DFT results

1. reaction Rh(acac)(cod)* → Rh(cod)* + acac* on Rh(111) precovered with 5.7 NH per nm², 1.57 nm² cell, acac: acetylacetonate, cod: 1,5-cyclooctadiene: r2SCAN+rVV10//rev-vdW-DF2 (remark: the same calculation in rev-vdW-DF2 missed its lab check on clean surfaces' barriers; the slab's lower magnetic state isn't used; it binds differently on the clean surface; the clean surface's value is doubtful) transition-state destabilization relative to the clean surface, both energies referenced to the gas (positive = less stable) 2.02 eV
2. free-standing puckered SnS ML with Ge at one Sn site: rev-vdW-DF2 (remark: an unsure charge correction; such values missed their lab check) ε(0/+2) − Ev -0.33 eV, Ec − ε(0/+2) 1.84 eV, charge-state transition energy E(+2/0) on the absolute vacuum scale -5.12 eV
3. Σ99 (771)[1-10] symmetric tilt grain boundary in diamond-cubic Ge: DFT (PBEsol) (remark: not checked against measurements; a lower structure may exist; may depend on the cell's size) work of separation into two free surfaces 1.81 J m⁻²
4. WOCl4 on p(2×2)-O/Ir(111), 0.25 ML O in fcc hollows, associative (non-dissociative) adsorption at 0.98 nm⁻²: r2SCAN+rVV10 (remark: partly dissociated, with a bond stretched by over 18%; at best metastable, as a reacted form is lower in r2SCAN+rVV10; a bond of the surface opens) shortest bond from adsorbate Cl to surface Ir 2.34 Å, shortest bond from adsorbate W to surface O 1.80 Å, largest Δr(W–Cl) upon adsorption 0.537 Å, largest Δr(W–O) upon adsorption 0.014 Å